We ran PBEsol on rescaled r2SCAN geometries (VASP) on substitutional Ti on the Si site at the I3 (T2) (0001) stacking fault in Si (P63/mmc) (charge q = 0, vs. the same site in the bulk crystal) (remark: not checked against measurements) and found that its site energy at 1.2 Å from the fault center (hexagonal stacking) is 0.087 eV, its site energy at 2.0 Å from the fault center (cubic stacking) is 0.086 eV and its site energy at 4.3 Å from the fault center (cubic stacking) is 0.073 eV.

When substitutional Zr on the Ge site at the I3 (T2) (0001) stacking fault in Ge (P63/mmc) (charge q = 0, vs. the same site in the bulk crystal) is calculated with PBEsol on rescaled r2SCAN geometries (VASP) (remark: not checked against measurements; a lower structure may be missing), the site energy at 1.2 Å from the fault center (hexagonal stacking) is 0.612 eV, the site energy at 2.1 Å from the fault center (cubic stacking) is 0.004 eV and the site energy at 4.5 Å from the fault center (cubic stacking) is -0.002 eV.